With HSE06+BSE, we obtain for trigonal AlB2N3 (No. 156) (at p = 4.5 GPa) a RI at 589 nm (incl. excitons) of 2.201.
With HSE06+BSE, we obtain for lithium niobate-type ZnGeO3 a RI at 589 nm (incl. excitons) of 2.055.
Calculations on FrYS2 (P63/mmc) with HSE06+BSE yield a RI at 589 nm (incl. excitons) of 2.425.
With HSE06+BSE, we obtain for tetragonal Ta2CaO6 (No. 123) (using the SrTa2O6 cell parameters) a RI at 589 nm (incl. excitons) of 2.307.
Calculations on trigonal Y2O2S (No. 164) (using the Bi2O2S cell parameters) with HSE06+BSE yield a RI at 589 nm (incl. excitons) of 2.280. In the lab, unstrained Y2O2S (P-3m1) shows a refractive index of 2.15.
Calculations on MgO (+3.6% biaxial strain parallel to (110)) with HSE06+BSE yield a RI at 589 nm (incl. excitons) of 1.880. Experiment gives unstrained MgO (Fm-3m) a refractive index of 1.7366 (at 589 nm, isotropic).
With HSE06+BSE, we obtain for orthorhombic ZnBeSe2 (No. 31) a RI at 589 nm (incl. excitons) of 2.770.
With G0W0+BSE, we obtain for tetragonal AlKTe2 (No. 140) a RI at 589 nm (incl. excitons) of 2.607.
Calculations on orthorhombic SnGeSi2O8 (No. 35) with HSE06+BSE yield a RI at 589 nm (incl. excitons) of 1.916.
Calculations on monoclinic AlKSe2 (No. 5) with HSE06+BSE yield a RI at 589 nm (incl. excitons) of 2.164.
Calculations on rhombohedral CaSrO2 (No. 166) (-3% biaxial strain parallel to (11-20)) with HSE06+BSE yield a RI at 589 nm (incl. excitons) of 2.034.
With HSE06+BSE, we obtain for cubic CaSr3O4 (No. 221) ([001] axis strained uniaxially by -1%) a RI at 589 nm (incl. excitons) of 2.041.
Calculations on hexagonal Be3N2 (No. 194) with HSE06+BSE yield a RI at 589 nm (incl. excitons) of 2.215.
With HSE06+BSE, we obtain for monoclinic SnHfGe2O8 (No. 8) a RI at 589 nm (incl. excitons) of 1.993.
With HSE06+BSE, we obtain for orthorhombic CdZnBr4 (No. 17) a RI at 589 nm (incl. excitons) of 2.053.
Calculations on rhombohedral ZnY2GeO6 (No. 148) with HSE06+BSE yield a RI at 589 nm (incl. excitons) of 2.137.